With PBEsol, we obtain for Cd₂GeSe₄ [Aem2, No. 39] (remark: doubtful: it relaxed to a cell whose proportions differ from the given one's by over 8%) a DOS near EF (about ±0.4 eV) of 0.096 states/eV per atom and a configurational energy (I4̄ ordering taken as zero) of 59.63 meV per atom.
With PBEsol, we obtain for Al₄NiTi [F222, No. 22] a formation energy per atom of -0.25 eV atom⁻¹.
With PET-OMAD-S (machine-learned potential), we obtain for Al₆Nb [C2/m, No. 12] a bulk modulus B of 94 GPa.
Calculations on MoCoCu2 [P4/mmm] with MACE-MPA-0 (machine-learned potential) (remark: without LO-TO splitting) yield an ω_max(Γ) of 238 cm⁻¹.
Calculations on CdO₄U [R3̄m, No. 166] (+1.5% biaxial strain in the (0001) plane) with PBEsol yield an average electron effective mass of 3.82 m_e.
With r²SCAN, we obtain for HfSe₆TaTi [P3m1, No. 156] a DOS near EF (about ±0.2 eV) of 0.345 states/eV per atom.
With r2SCAN0, we obtain for YGaN2 [R-3m] a calculated minimum direct band gap of 4.297 eV.
Calculations on INaO₂Sr₂ [R3̄m, No. 166] with MGGAC yield an average electron effective mass of 0.68 m_e.